When an O atom (bonded to 2 Ga and 1 Zn; 3.10 Å from the defect) at an O vacancy with one H 3.7 Å away (charge -1; as H on metal; the missing O was bonded to 2 Ga and 1 Zn; the metals nearest to the vacant site are Zn at 1.4 Å, In at 1.9 Å, Zn at 2.3 Å, Ga at 3.0 Å and Zn at 3.3 Å) in amorphous In-Ga-Zn oxide (In:Ga:Zn = 1:1:2) is calculated with LAK on r2SCAN geometries (remark: such values missed their lab check; a learned potential made the glass; metals trap two of the electrons, and in HSE06 such forms are almost never as stable as charge +1), the quadrupole coupling C_Q of ¹⁷O is 5.00 MHz.
When an O atom (bonded to 3 In; 2.69 Å from the defect) at interstitial H (charge +1; as a hydroxyl; nearest metals In at 2.4 Å, In at 2.6 Å, In at 2.7 Å, In at 2.8 Å and In at 3.1 Å) in amorphous In-Ga-Zn-O (In:Ga:Zn = 10:1:1) is calculated with LAK on r2SCAN geometries (remark: such values missed their lab check; a learned potential made the glass), the quadrupole coupling C_Q of ¹⁷O is 3.91 MHz.
When an O atom (bonded to 3 In at 2.05 to 2.12 Å) in amorphous In-Zn mixed oxide with a molar In-to-Zn ratio of 2:1 (defect-free, melt-quenched sample 3) is calculated with HSE06 on r2SCAN geometries (remark: such values missed their lab check; a learned potential made the glass), the quadrupole coupling C_Q of ¹⁷O is 4.23 MHz.
We ran HSE06 on r2SCAN geometries on an O atom (bonded to 1 In and 2 Ga; 2.85 Å from the defect) at an O vacancy holding one H (charge -1; as H on metal; the missing O was bonded to 2 In and 1 Ga; nearest metals Ga at 1.9 Å, In at 2.3 Å, In at 2.5 Å, In at 3.6 Å and Ga at 3.7 Å) in amorphous In-Ga mixed oxide with a molar In-to-Ga ratio of 1:1 (remark: such values missed their lab check; a learned potential made the glass; it may ionize in a larger cell; metals trap two of the electrons, and in HSE06 such forms are almost never as stable as charge +1) and found that its quadrupole coupling C_Q of ¹⁷O is 4.31 MHz.
We ran LAK on r2SCAN geometries on an O atom (bonded to 2 In and 2 Zn; 2.98 Å from the defect) at interstitial H (charge -1; as H on metal; nearest metals Zn at 1.6 Å, In at 1.8 Å, Zn at 2.4 Å, Zn at 2.9 Å and Zn at 3.1 Å) in amorphous In-Zn mixed oxide with a molar In-to-Zn ratio of 1:2 (remark: such values missed their lab check; a learned potential made the glass; usually not the lowest form at this charge) and found that its quadrupole coupling C_Q of ¹⁷O is 2.40 MHz.
When an O atom (bonded to 3 Ga; 3.53 Å from the defect) at interstitial H (charge -1; as H on metal; nearest metals Zn at 1.7 Å, Ga at 1.7 Å, Ga at 2.6 Å, Ga at 2.6 Å and Ga at 3.3 Å) in amorphous Ga-Zn mixed oxide with a molar Ga-to-Zn ratio of 5:1 is calculated with HSE06 on r2SCAN geometries (remark: such values missed their lab check; a learned potential made the glass; usually not the lowest form at this charge), the quadrupole coupling C_Q of ¹⁷O is 4.62 MHz.
We ran HSE06 on r2SCAN geometries on an O atom (bonded to 2 In and 1 Ga; 3.14 Å from the defect) at interstitial H (charge -1; as H on metal; nearest metals In at 1.8 Å, In at 2.1 Å, Zn at 3.0 Å, In at 3.1 Å and In at 3.4 Å) in amorphous In-Ga-Zn-O (In:Ga:Zn = 4:1:1) (remark: such values missed their lab check; a learned potential made the glass; usually not the lowest form at this charge) and found that its quadrupole coupling C_Q of ¹⁷O is 3.79 MHz.
When an O atom (bonded to 2 In and 1 Ga; 3.17 Å from the defect) at an O vacancy holding two H (charge +2; as one H on metal and a hydroxyl; the missing O was bonded to 1 In and 2 Ga; nearest metals Ga at 1.9 Å, In at 1.9 Å, Ga at 3.1 Å, Ga at 3.2 Å and Ga at 3.6 Å) in amorphous In-Ga-Zn-O (In:Ga:Zn = 2:3:1) is calculated with LAK on r2SCAN geometries (remark: such values missed their lab check; a learned potential made the glass; includes a lasting rearrangement of the glass), the quadrupole coupling C_Q of ¹⁷O is 5.03 MHz.
When an O atom (bonded to 1 Ga and 2 Zn; 3.16 Å from the defect) at interstitial H (charge +1; as a hydroxyl; nearest metals Zn at 2.2 Å, Ga at 2.5 Å, Zn at 2.5 Å, Zn at 2.9 Å and Ga at 3.0 Å) in amorphous Ga-Zn mixed oxide with a molar Ga-to-Zn ratio of 1:2 is calculated with HSE06 on r2SCAN geometries (remark: such values missed their lab check; a learned potential made the glass), the quadrupole coupling C_Q of ¹⁷O is 4.43 MHz.
When an O atom (bonded to 1 In and 3 Ga; to 1 In and 2 Ga without the defect; 2.57 Å from the defect) at interstitial H (charge -1; as H on metal; nearest metals Ga at 1.5 Å, Ga at 2.3 Å, Ga at 2.9 Å, Ga at 3.3 Å and In at 3.4 Å) in amorphous In-Ga oxide (In:Ga = 1:5) is calculated with HSE06 on r2SCAN geometries (remark: such values missed their lab check; a learned potential made the glass; usually not the lowest form at this charge), the quadrupole coupling C_Q of ¹⁷O is 4.62 MHz.
When an O atom (bonded to 1 In and 2 Ga; 2.71 Å from the defect) at an O vacancy holding one H (charge -1; as H on metal; the missing O was bonded to 2 In and 1 Zn; nearest metals In at 1.8 Å, In at 1.9 Å, Zn at 2.2 Å, Ga at 3.3 Å and Zn at 3.5 Å) in non-crystalline InGaZnO₄ formed by cooling at 3 kelvin per picosecond is calculated with r2SCAN meta-GGA (remark: such values missed their lab check; a learned potential made the glass; it may ionize in a larger cell; metals trap two of the electrons, and in HSE06 such forms are almost never as stable as charge +1), the quadrupole coupling C_Q of ¹⁷O is 5.63 MHz and the field-gradient asymmetry η is 0.36.
When an O atom (bonded to 3 In and 1 Ga; 3.24 Å from the defect) at interstitial H (charge +1; as a hydroxyl; nearest metals Zn at 2.6 Å, Ga at 2.8 Å, In at 2.8 Å, In at 2.8 Å and Ga at 2.9 Å) in amorphous In-Ga-Zn-O (In:Ga:Zn = 2:1:3) is calculated with LAK on r2SCAN geometries (remark: such values missed their lab check; a learned potential made the glass; includes a lasting rearrangement of the glass), the quadrupole coupling C_Q of ¹⁷O is 2.90 MHz.
When an O atom (bonded to 1 In and 3 Zn; 3.33 Å from the defect) at interstitial H (charge -1; as a hydroxyl; nearest metals Zn at 2.5 Å, Zn at 2.6 Å, Ga at 2.6 Å, Zn at 2.7 Å and Zn at 3.0 Å) in amorphous In-Ga-Zn oxide (In:Ga:Zn = 5:1:6) is calculated with LAK on r2SCAN geometries (remark: such values missed their lab check; a learned potential made the glass; it may ionize in a larger cell; metals trap two of the electrons, and in HSE06 such forms are almost never as stable as charge +1; includes a lasting rearrangement of the glass), the quadrupole coupling C_Q of ¹⁷O is -1.55 MHz.
When an O atom (bonded to 2 Ga; 3.37 Å from the defect) at interstitial H (charge -1; as H on metal; nearest metals Ga at 1.8 Å, In at 2.1 Å, In at 2.4 Å, In at 3.3 Å and Ga at 3.5 Å) in amorphous In-Ga oxide (In:Ga = 1:2) is calculated with LAK on r2SCAN geometries (remark: such values missed their lab check; a learned potential made the glass; usually not the lowest form at this charge; includes a lasting rearrangement of the glass; the sign means little, as η is near 1), the quadrupole coupling C_Q of ¹⁷O is -4.57 MHz.
When an O atom (bonded to 3 In at 2.10 to 2.16 Å) in amorphous In-Zn mixed oxide with a molar In-to-Zn ratio of 1:1 (defect-free, melt-quenched sample 6) is calculated with HSE06 on r2SCAN geometries (remark: such values missed their lab check; a learned potential made the glass), the quadrupole coupling C_Q of ¹⁷O is 2.45 MHz.
We ran r2SCAN meta-GGA on an O atom (bonded to 2 In and 2 Zn at 2.01 to 2.23 Å) in amorphous In-Ga-Zn-O (In:Ga:Zn = 5:1:3) (defect-free, melt-quenched sample 5) (remark: such values missed their lab check; a learned potential made the glass) and found that its quadrupole coupling C_Q of ¹⁷O is 2.91 MHz and its field-gradient asymmetry η is 0.37.
We ran r2SCAN meta-GGA on an O atom (bonded to 1 In and 3 Zn; 3.90 Å from the defect) at an O vacancy with one H 3.6 Å away (charge -1; as H on metal; the missing O was bonded to 2 In and 2 Zn; the metals nearest to the vacant site are In at 1.8 Å, In at 2.1 Å, Zn at 2.3 Å, Zn at 2.4 Å and In at 3.5 Å) in amorphous In-Ga-Zn-O (In:Ga:Zn = 1:1:4) (remark: such values missed their lab check; a learned potential made the glass; it may ionize in a larger cell; metals trap two of the electrons, and in HSE06 such forms are almost never as stable as charge +1) and found that its quadrupole coupling C_Q of ¹⁷O is 2.28 MHz and its field-gradient asymmetry η is 0.26.
We ran HSE06 on r2SCAN geometries on an O atom (bonded to 2 Ga and 1 Zn; 2.66 Å from the defect) at an O vacancy holding one H (charge +1; as H on metal; the missing O was bonded to 1 In, 1 Ga and 1 Zn; nearest metals Ga at 1.9 Å, In at 2.1 Å, Zn at 2.2 Å, Ga at 3.5 Å and Zn at 3.6 Å) in amorphous In-Ga-Zn-O (In:Ga:Zn = 1:4:1) (remark: such values missed their lab check; a learned potential made the glass) and found that its quadrupole coupling C_Q of ¹⁷O is 4.97 MHz.
When an O atom (bonded to 3 In and 1 Ga; 3.20 Å from the defect) at an O vacancy with one H 2.8 Å away (charge -1; as H on metal; the missing O was bonded to 2 In, 1 Ga and 1 Zn; the metals nearest to the vacant site are In at 1.5 Å, In at 2.1 Å, Zn at 2.2 Å, Ga at 2.2 Å and Ga at 3.4 Å) in amorphous In-Ga-Zn-O (In:Ga:Zn = 3:1:2) is calculated with LAK on r2SCAN geometries (remark: such values missed their lab check; a learned potential made the glass; metals trap two of the electrons, and in HSE06 such forms are almost never as stable as charge +1), the quadrupole coupling C_Q of ¹⁷O is -2.73 MHz.
When an O atom (bonded to 2 Ga and 1 Zn at 1.82 to 2.01 Å) (the higher in coupling of 2 such) in amorphous Ga-Zn mixed oxide with a molar Ga-to-Zn ratio of 2:1 (defect-free, melt-quenched sample 7) is calculated with r2SCAN meta-GGA (remark: such values missed their lab check; a learned potential made the glass), the quadrupole coupling C_Q of ¹⁷O is 5.08 MHz and the field-gradient asymmetry η is 0.86.
When an O atom (bonded to 3 Ga and 1 Zn; to 3 Ga without the defect; 3.27 Å from the defect) at interstitial H (charge +1; as a hydroxyl; nearest metals Zn at 2.5 Å, Ga at 2.5 Å, Zn at 2.5 Å, Zn at 2.6 Å and Ga at 2.8 Å) in amorphous Ga-Zn mixed oxide with a molar Ga-to-Zn ratio of 1:1 is calculated with HSE06 on r2SCAN geometries (remark: such values missed their lab check; a learned potential made the glass; includes a lasting rearrangement of the glass; the sign means little, as η is near 1), the quadrupole coupling C_Q of ¹⁷O is -3.44 MHz.
We ran r2SCAN meta-GGA on an O atom (bonded to 1 In and 3 Zn; 2.76 Å from the defect) at two interstitial H from a split H2 (charge 0; as one H on metal and a hydroxyl; the metals nearest to either H are Zn at 1.6 Å, Zn at 2.4 Å, Zn at 2.5 Å, In at 2.6 Å and In at 2.7 Å) in amorphous In-Zn mixed oxide with a molar In-to-Zn ratio of 1:5 (remark: such values missed their lab check; a learned potential made the glass; includes a lasting rearrangement of the glass) and found that its quadrupole coupling C_Q of ¹⁷O is 2.52 MHz and its field-gradient asymmetry η is 0.64.
We ran r2SCAN meta-GGA on an O atom (bonded to 1 In, 1 Ga and 1 Zn; 1.65 Å from the defect) at interstitial H (charge +1; as a hydroxyl; nearest metals Zn at 2.2 Å, In at 2.4 Å, In at 2.6 Å, Ga at 2.6 Å and In at 2.9 Å) in amorphous In-Ga-Zn oxide (In:Ga:Zn = 3:1:1) (remark: such values missed their lab check; a learned potential made the glass) and found that its quadrupole coupling C_Q of ¹⁷O is -4.41 MHz and its field-gradient asymmetry η is 0.77.
When an O atom (neighbours In at 2.04 Å (which has 5 O), In at 2.07 Å (5 O), In at 2.28 Å (7 O); 3.88 Å from the defect) at an O vacancy with one H 2.9 Å away (charge -1; as H on metal; the missing O was bonded to 1 In, 1 Ga and 2 Zn; the metals nearest to the vacant site are Ga at 1.7 Å, In at 1.9 Å, Zn at 2.2 Å, Zn at 2.3 Å and In at 3.6 Å) in amorphous In-Ga-Zn-O (In:Ga:Zn = 3:2:1) is calculated with r2SCAN meta-GGA (remark: such values missed their lab check; a learned potential made the glass; it may ionize in a larger cell; metals trap two of the electrons, and in HSE06 such forms are almost never as stable as charge +1), the quadrupole coupling C_Q of ¹⁷O is 5.78 MHz and the field-gradient asymmetry η is 0.42.